chlorine-covered α-cristobalite SiO2(101) at 4.9 Cl atoms/nm², etch step (*O)SiCl3 + Cl2(g) → *OCl + SiCl4(g) (Cl2 breaking the last Si-O back bond; once the site has reacted with 2 HCl), cell area 1.63 nm² | HSE06-D3(BJ)//r²SCAN+rVV10 with a ωB97M-V cluster correction (remark: r2SCAN+rVV10 missed its lab check on barriers; a lower path may exist) | activation barrier (from the adsorbed state): 3.39 eV | transition-state energy (relative to the separated reactants): 3.11 eV | reverse barrier (from the adsorbed products): 1.96 eV | overall barrier (largest rise from any state to a later one, desorption included): 3.39 eV